[r2SCAN] Ta2Pt9Zn [P4/mmm]: shortest Ta–Pt distance = 2.70 Å, NN Pt–Pt separation = 2.78 Å, shortest Pt–Zn distance = 2.80 Å
[r2SCAN] Ni12Sn3As [P4/mmm, No. 123]: shortest Ni–As distance = 2.49 Å, NN Ni–Ni separation = 2.49 Å, shortest Ni–Sn distance = 2.59 Å
[r2SCAN] Pd2InSb [P-6m2, No. 187]: shortest Pd–Sb distance = 2.73 Å, shortest Pd–In distance = 2.75 Å
[r2SCAN] MgTa3Ru4 [Pmmm, No. 47]: shortest Ta–Ru distance = 2.64 Å, shortest Mg–Ru distance = 2.72 Å
[r2SCAN+rVV10] BaCuScTeS2 [Cmcm, No. 63]: shortest Cu–S distance = 2.30 Å, shortest Cu–Te distance = 2.58 Å, shortest Sc–S distance = 2.66 Å, shortest Ba–S distance = 3.17 Å
[r2SCAN] BaIr2As2 [C2/c]: shortest Ir–As distance = 2.38 Å, shortest Ba–As distance = 3.31 Å
[r2SCAN] AgBi2S3F [P2_1/m, No. 11]: shortest Bi–F distance = 2.46 Å, shortest Bi–S distance = 2.59 Å, shortest Ag–S distance = 2.72 Å
[r2SCAN] Ba4MgCd [P4/mmm, No. 123]: shortest Ba–Cd distance = 3.65 Å, shortest Ba–Mg distance = 3.75 Å
[r2SCAN] ScMg3 [Pm-3m]: shortest Sc–Mg distance = 3.19 Å
[r2SCAN] MoNiPt2 [Pmmm]: NN Pt–Pt separation = 2.63 Å, shortest Mo–Ni distance = 2.67 Å
[r2SCAN] Sc2AuC [P63/mmc]: shortest Sc–C distance = 2.30 Å, shortest Sc–Au distance = 2.90 Å
[r2SCAN] Sr3Pd4Sn4 [Immm, No. 71]: shortest Pd–Sn distance = 2.64 Å, shortest Sr–Sn distance = 3.45 Å, shortest Sr–Pd distance = 3.50 Å
[r2SCAN] lead hafnate [Pbam, No. 55]: shortest Hf–O distance = 2.03 Å, shortest Pb–O distance = 2.44 Å
[r2SCAN] Sr2AuGeSi2 [Fmmm, No. 69]: NN Si–Si separation = 2.35 Å, shortest Au–Si distance = 2.43 Å, shortest Ge–Si distance = 2.43 Å, shortest Sr–Ge distance = 3.32 Å
[r2SCAN] GaS2BrO8 [C2/m]: shortest S–O distance = 1.46 Å, shortest Ga–O distance = 1.93 Å, shortest Br–O distance = 2.06 Å
[r2SCAN+rVV10] Ag3CrSe4 [P-43m]: shortest Cr–Se distance = 2.38 Å, shortest Ag–Se distance = 2.58 Å
[r2SCAN] Na3LaEr2S6 [C2/m, No. 12]: shortest Er–S distance = 2.73 Å, shortest Na–S distance = 2.85 Å, shortest La–S distance = 2.86 Å
[r2SCAN] CeAm5N6 [C2/m, No. 12]: shortest Ce–N distance = 2.49 Å, shortest Am–N distance = 2.50 Å
[r2SCAN] Rb2Sn(PO4)2 [P-3, No. 147]: shortest P–O distance = 1.52 Å, shortest Sn–O distance = 2.04 Å, shortest Rb–O distance = 2.85 Å
[r2SCAN] Ba2Pd6AlGe [C2/m, No. 12]: shortest Pd–Ge distance = 2.49 Å, shortest Pd–Al distance = 2.52 Å, shortest Ba–Pd distance = 3.20 Å
[r2SCAN] Fe4CuAl5 [P4/mmm, No. 123]: shortest Fe–Al distance = 2.49 Å, shortest Cu–Al distance = 2.58 Å
[r2SCAN] TiRh2Pd [P4/mmm, No. 123]: shortest Rh–Pd distance = 2.70 Å, shortest Ti–Rh distance = 2.70 Å
[r2SCAN] Au2Ga3Al [P-4m2, No. 115]: shortest Au–Al distance = 2.60 Å, shortest Au–Ga distance = 2.60 Å
[r2SCAN+U] KCu4MgV3O13 [P2_1/m, No. 11]: shortest V–O distance = 1.66 Å, shortest Cu–O distance = 1.92 Å, shortest Mg–O distance = 2.01 Å, shortest K–O distance = 2.79 Å